Calculated properties

Crystal; Symmetry; System; Method; Remark; Result; lab value
Cs₂NbBr₂I₄; C2/m, no. 12; -; r2SCAN; -; atomic volume 41.7 Å3/atom; -
TiSnSe4; P-3m1; Hf substituting for Sn, 1 in 8; r2SCAN; doubtful: it includes the strain energy of another functional's geometry; energy of substitution -2.89 eV; -
ordered Zr₀.₅Ti₀.₅SeS; P2/m, no. 10; -; vdW-DF-cx; doubtful: it includes the strain energy of another functional's geometry; alloy formation enthalpy from the P2/m parent compounds ZrTiSe₄ and ZrTiS₄ -2.897 meV per atom; -
Ca₂YAg (110); P4mm, no. 99; 12.9-Å-thick slab; r²SCAN+SOC; doubtful: it includes the strain energy of another functional's geometry; surface formation energy 0.67 J m-2; -
Hf3ZrS5Te3; P3m1; -; vdW-DF-cx; -; near-Fermi-level density of states (DOS, window half-width ≈ 0.4 eV) 0.240 states/eV per atom; -
VTc (110); Pm3̄m, no. 221; 8.5-Å-thick slab; r2SCAN; -; near-Fermi-level density of states (DOS, window half-width ≈ 0.2 eV) 0.821 states/eV per atom; -
YScSe₂; P4/mmm, no. 123; neutral Y interstitial, 32-site supercell, all Δμ = 0 relative to the elemental phases; r²SCAN+D3(BJ)-ATM+SOC; doubtful: it includes the strain energy of another functional's geometry; energy of formation 2.84 eV; -
K2Na2SeTe; P4mm; Rb substituting for Na, 1 in 8; DD-RSH-CAM+SOC; -; "theoretical largest E_g near the Fermi energy 3.272 eV; theoretical ε(lowest unoccupied) − ε(highest occupied) 3.272 eV"; -
MgHf2Pd9; P4/mmm; neutral Pd-on-Hf antisite, 24-atom cell, from the pure elements; r2SCAN; -; energy of formation 3.85 eV; -
AuSb; Fm3̄m, no. 225; neutral vacant Sb site, periodic cell with 32 atoms; HSE06; -; near-Fermi-level density of states (DOS, window half-width ≈ 0.4 eV) 0.430 states/eV per atom; -
Pb4CdTe5; -; (100) film, about 8 Å thick ({322} on the underlying cubic axes); HISS; -; VBM depth below vacuum 5.00 eV; -
B2 PdAl; Pm3̄m, no. 221; substitutional Cu impurity at the Al site, substitution level 1/16; PBEsol; -; near-Fermi-level density of states (DOS, window half-width ≈ 0.4 eV) 0.328 states/eV per atom; -
ZrPtGa₂; Pnma, no. 62; neutral Pt on the Zr site, 32-site supercell, all Δμ = 0 relative to the elemental phases; HSE06; doubtful: it includes the strain energy of another functional's geometry; energy of formation 2.36 eV; -
minium (trilead tetraoxide); -; -; r2SCAN; -; "cell length a 8.902 Å; c 6.646 Å"; a = 8.788, c = 6.551 Å
Ga₃B₂P₃Sb₂; R3m, no. 160; -; optB88-vdW; -; near-Fermi-level density of states (DOS, window half-width ≈ 0.4 eV) 0.126 states/eV per atom; -
Ba₂IrPt₃Ge₄; P4̄m2, no. 115; substitutional Sr impurity at the Ba site, substitution level 1/8; PBEsol; -; energy of substitution -0.23 eV; -
TiNb₆Ga; Amm2, no. 38; -; HSE06; -; near-Fermi-level density of states (DOS, window half-width ≈ 0.4 eV) 0.820 states/eV per atom; -
HfPtSi; P2₁/m, no. 11; -; TM; -; near-Fermi-level density of states (DOS, window half-width ≈ 0.4 eV) 0.278 states/eV per atom; -
InGa₅AsSb₅; P2, no. 3; neutral As on the Sb site (site 2 of 3), 24-site supercell, all Δμ = 0 relative to the elemental phases; r2SCAN; -; energy of formation -0.16 eV; -
MgLaYAl; F-43m; -; PBEsol; -; "single-crystal elastic constant C44 52.43 GPa; ν_VRH 0.240; v_L (polycrystal) 4.576 km s⁻¹; aggregate shear-wave velocity V_S 2.675 km s⁻¹; θ_D^el 298.1 K"; -
YTaO₄ (yttrium orthotantalate); I4₁/amd, no. 141; -; r²SCAN+rVV10; -; m_e* 0.61 m0; -
beta-zirconium(IV) molybdate; -; substitutional Ta impurity at the Zr site, substitution level 1/4; HSE06; doubtful: it includes the strain energy of another functional's geometry; energy of substitution 2.79 eV; -
Mg₄In₂AsPN₈; Pm, no. 6; -; SCAN0; -; theoretical bandgap 4.03 eV; -
Sr₂SnPbH₁₂; R3̄, no. 148; -; MS2; -; ΔH_f 0.03 eV/atom; -